Calculations on orthorhombic MgZnHf₂O₆ (No. 26) with HSE06@PBE yield a calculated band gap Eg of 5.15 eV.